Simulation summary

According to r2SCAN, Hf3TaC3N (Pm-3m) has a bulk modulus of 280 GPa.
According to r2SCAN+rVV10, orthorhombic Sc2 Se1 Sn2 Sr1 (Pmmn) has an energy of formation of -1.2 eV/atom.
At the r2SCAN+rVV10 level, monoclinic As1 Se2 (C2/m) shows a net moment of 0.0 μB/atom.
According to r2SCAN, a (001) slab of tetragonal Li1 Na7 (P4/mmm) has a surface energy of 0.2 J/m2.
According to r2SCAN+rVV10, CrSn2O4(PO4)2 (P21/c) has a shear modulus of 44 GPa and a Young's modulus of 104 GPa.
Experimentally, Ge2 Mo1 (β, MoSi2 type, I4/mmm) has a density of 8.91 g/cm³ (calculated from X-ray cell). According to r2SCAN, hexagonal Ge2 Mo1 (P6222) has a density of 8.88 g/cm³, an energy above competing phases of 80 meV/atom, a cohesive energy of 4.53 eV/atom and a states at Fermi level of 0.08 per eV per atom.
According to r2SCAN, the (100) surface of TaNi4Be (P4/nmm) (no spin) has a work function of 4.7 eV.
According to the study of adsorption in HSE06 (starting from r2SCAN's structures), a (20-1) slab of monoclinic Al1 Mo1 Si1 (C2) has an adsorption energy of H by HSE06 of -0.47 eV, an adsorption energy of N by HSE06 of -1.19 eV and an adsorption energy of H less that of N by HSE06 of 0.71 eV.
According to HSE06, tetragonal Be4 S1 Se3 (I-42m) has a volume of 16 Å³/atom.
At the r2SCAN level, tetragonal Ge1 Sn1 Zr1 (P4/nmm) shows a net moment of 0.0 μB/atom.
According to r2SCAN+rVV10, monoclinic Al1 N3 Sr3 (C2/m) has an energy of formation of -1.1 eV/atom.
According to r2SCAN, Ni4Zn2AlGe (P4/mmm) has a net moment of 0.0 μB/atom.